When the gas-phase reaction ZnMe(OCH2CF3) → ZnMe + OCH2CF3 is calculated with a collision-limit estimate on PBE0-D3(BJ) (remark: not checked against measurements), the upper bound on log10(k∞/s⁻¹) at 200 °C is -22.4, the upper bound on log10(k∞/s⁻¹) at 300 °C is -15.3 and the upper bound on log10(k∞/s⁻¹) at 400 °C is -10.3.

We ran a collision-limit estimate on ωB97M(2)//PBE0-D3(BJ) on the gas-phase reaction Pt(CO)3(PF3) → Pt(CO)2(PF3) + CO (remark: not checked against measurements; at the collision or kT/h limit) and found that its upper bound on log10(k∞/s⁻¹) at 400 °C is 13.1.

When the gas-phase reaction Fe(CO)5 → Fe(CO)4 + CO is calculated with a collision-limit estimate on CCSD(T)//PBE0-D3(BJ) (remark: not checked against measurements; a ground state's spin is unsure; the program warned about an electronic state; a large T1 diagnostic), the upper bound on log10(k∞/s⁻¹) at 200 °C is -1.1, the upper bound on log10(k∞/s⁻¹) at 300 °C is 2.5 and the upper bound on log10(k∞/s⁻¹) at 400 °C is 5.0.

We ran a collision-limit estimate on ωB97M(2)//PBE0-D3(BJ) on the gas-phase reaction [BaEt2]2 → 2 BaEt2 (remark: not checked against measurements) and found that its upper bound on log10(k∞/s⁻¹) at 200 °C is -3.9, its upper bound on log10(k∞/s⁻¹) at 300 °C is 0.2 and its upper bound on log10(k∞/s⁻¹) at 400 °C is 3.0.